When Ba substituting for Sr in LiSr3IrO6 in R-3c (1 in 12) is calculated with r2SCAN, the total spin magnetic moment of the cell is 8 μ_B and the maximum spin magnetic moment on a single atom is 0.960 μ_B.
When Zr substituting for Al in chalcopyrite CuAlS2 in I-42d (1 in 10) is calculated with LDA, the total spin magnetic moment of the cell is 1 μ_B and the maximum spin magnetic moment on a single atom is 0.676 μ_B.
When Bi substituting for Te (next to 4 Y) in SrY2Te4 in Cmcm (1 in 16) is calculated with PBEsol (remark: doubtful), the total spin magnetic moment of the cell is 0.327 μ_B and the maximum spin magnetic moment on a single atom is 0.070 μ_B.
We ran r2SCAN+D4 on Sb substituting for S in AlPSSe3 in P1 (1 in 8) and found that its total spin magnetic moment of the cell is 1 μ_B and its maximum spin magnetic moment on a single atom is 0.311 μ_B.
We ran PBEsol+SOC on a neutral Ge vacancy in CdIn2GeN4 in I-42m (32-atom cell) and found that its total spin magnetic moment of the cell is 3.924 μ_B, its maximum spin magnetic moment on a single atom is 0.558 μ_B and its magnitude of the largest atomic orbital magnetic moment is 0.003 μ_B.
We ran LDA on Pb at the In position (site 3 of 5) in monoclinic In₅P₂Sb₃ in #8 (1 in 15) (remark: doubtful) and found that its total spin magnetic moment of the cell is 0.078 μ_B and its maximum spin magnetic moment on a single atom is 0.008 μ_B.
When a neutral missing Tl atom in cubic perovskite MgTlF₃ (40-atom cell) is calculated with r2SCAN (remark: doubtful), the total spin magnetic moment of the cell is 0.420 μ_B and the maximum spin magnetic moment on a single atom is 0.062 μ_B.
We ran r2SCAN on a neutral missing H atom in hexagonal Ca₅P₃H in #193 (36-atom cell) and found that its total spin magnetic moment of the cell is 1 μ_B and its maximum spin magnetic moment on a single atom is 0.034 μ_B.
We ran PBEsol on Ru substituting for Mn in Mn3Pt in Pm-3m (8.33% Ru) (remark: doubtful: the cells may be in different spin or electronic states, so their differences needn't come from the stated change) and found that its total spin magnetic moment of the cell is 5.191 μ_B.
We ran PBEsol+SOC on Mo at the Sn position in černýite (Cu₂CdSnS₄) (1 in 5) (remark: doubtful: the moment doesn't fit the electron count, so bands are partly filled on this k-mesh) and found that its total spin magnetic moment of the cell is 1.759 μ_B, its maximum spin magnetic moment on a single atom is 1.226 μ_B and its magnitude of the largest atomic orbital magnetic moment is 0.050 μ_B.
We ran r2SCAN+rVV10 on N substituting for S (site 4 of 4) in CsCrP2S7 in C2 (1 in 28) and found that its total spin magnetic moment of the cell is 11 μ_B and its maximum spin magnetic moment on a single atom is 2.833 μ_B.
When B at the Si position in orthorhombic Li₂CdSiO₄ in #31 (1 in 4) is calculated with r2SCAN+SOC, the total spin magnetic moment of the cell is 0.999 μ_B, the maximum spin magnetic moment on a single atom is 0.444 μ_B and the magnitude of the largest atomic orbital magnetic moment is 0.004 μ_B.
When Hf at the W position in tetragonal BaWO₄ (1 in 8) is calculated with OFR2, the total spin magnetic moment of the cell is 2.002 μ_B and the maximum spin magnetic moment on a single atom is 0.362 μ_B.
We ran r2SCAN+D3(BJ)-ATM on Bi at the Te position in orthorhombic Cs₂TeOF₄ in #63 (1 in 4) and found that its total spin magnetic moment of the cell is 1 μ_B and its maximum spin magnetic moment on a single atom is 0.886 μ_B.
When a neutral missing Se atom in tetragonal NpAsSe in #129 (24-atom cell) is calculated with HSE06, the total spin magnetic moment of the cell is 32.23 μ_B and the maximum spin magnetic moment on a single atom is 3.655 μ_B.
We ran PBEsol on a neutral missing Br atom (next to 1 Cd and 2 V) in a sheet of V₂CdBr₆ (27-atom cell) (remark: not the ground state) and found that its total spin magnetic moment of the cell is 17 μ_B and its maximum spin magnetic moment on a single atom is 2.535 μ_B.
We ran PBEsol on a neutral missing Br atom (site 2 of 2) in orthorhombic Tl₂PdClBr₃ in #38 (28-atom cell) and found that its total spin magnetic moment of the cell is 1 μ_B and its maximum spin magnetic moment on a single atom is 0.519 μ_B.
When Ni at the Al position in delafossite AgAlO₂ in #166 (25% Ni) is calculated with WC, the total spin magnetic moment of the cell is 1 μ_B and the maximum spin magnetic moment on a single atom is 0.778 μ_B.
We ran PBEsol on a neutral H interstitial in KLaIn2Cl6 in R3 (30-atom cell) and found that its total spin magnetic moment of the cell is 1 μ_B and its maximum spin magnetic moment on a single atom is 0.123 μ_B.
We ran PBEsol on Cl substituting for O (site 4 of 4) in Ba2ZnSi2O7 in C2/c (1 in 14) and found that its total spin magnetic moment of the cell is 0.926 μ_B and its maximum spin magnetic moment on a single atom is 0.101 μ_B.
When Pd at the Si position (site 1 of 4) in 8H-SiC (3.12% Pd) is calculated with TASK (remark: doubtful: the moment doesn't fit the electron count, so bands are partly filled on this k-mesh), the total spin magnetic moment of the cell is 0.873 μ_B and the maximum spin magnetic moment on a single atom is 0.272 μ_B.
When Mn at the W position in inverse trirutile WV₂O₆ (1 in 4) is calculated with HSE12s, the total spin magnetic moment of the cell is 17 μ_B and the maximum spin magnetic moment on a single atom is 3.690 μ_B.
We ran r2SCAN+rVV10 on a neutral F interstitial in BaTi2AlO6 in Cm (30-atom cell) and found that its total spin magnetic moment of the cell is 2 μ_B and its maximum spin magnetic moment on a single atom is 0.659 μ_B.
When N at the S position in orthorhombic MnS in #36 (1 in 16) is calculated with r2SCAN, the total spin magnetic moment of the cell is 1 μ_B and the maximum spin magnetic moment on a single atom is 3.943 μ_B.
When a neutral missing Am atom in fluorite AmO₂ (24-atom cell) is calculated with PBEsol+U, the total spin magnetic moment of the cell is 31 μ_B and the maximum spin magnetic moment on a single atom is 4.765 μ_B.
When a neutral U vacancy (site 1 of 2) in SrCaU2O8 in P2/m (24-atom cell) is calculated with PBEsol+SOC, the total spin magnetic moment of the cell is 1.997 μ_B, the maximum spin magnetic moment on a single atom is 0.703 μ_B and the magnitude of the largest atomic orbital magnetic moment is 0.014 μ_B.
When Ca at the Te position in β-TeO₃ (1 in 8) is calculated with TM, the total spin magnetic moment of the cell is 4 μ_B and the maximum spin magnetic moment on a single atom is 0.381 μ_B.
When Re substituting for Co in Mn2CoAl in F-43m (1 in 8) is calculated with AM05 (remark: doubtful: the moment doesn't fit the electron count, so bands are partly filled on this k-mesh), the total spin magnetic moment of the cell is 54.42 μ_B and the maximum spin magnetic moment on a single atom is 3.075 μ_B.
We ran SCAN+rVV10 on a neutral K interstitial in monoclinic KCr₅S₈ in #12 (28-atom cell) (remark: not the ground state; doubtful: the moment doesn't fit the electron count, so bands are partly filled on this k-mesh) and found that its total spin magnetic moment of the cell is 29.39 μ_B and its maximum spin magnetic moment on a single atom is 2.957 μ_B.
We ran r2SCAN+rVV10 on a neutral S vacancy in MnC2N2S2 in P-1 (28-atom cell) and found that its total spin magnetic moment of the cell is 0.000 μ_B and its maximum spin magnetic moment on a single atom is 4.434 μ_B.
We ran LDA on Ga at the Sb position in tetragonal Sr₂Sb in #139 (1 in 10) and found that its total spin magnetic moment of the cell is 0.000 μ_B and its maximum spin magnetic moment on a single atom is 0.000 μ_B.
We ran TASK on O at the F position (site 2 of 3) in orthorhombic CsY₂F₇ in #65 (1 in 21) and found that its total spin magnetic moment of the cell is 0.997 μ_B and its maximum spin magnetic moment on a single atom is 0.786 μ_B.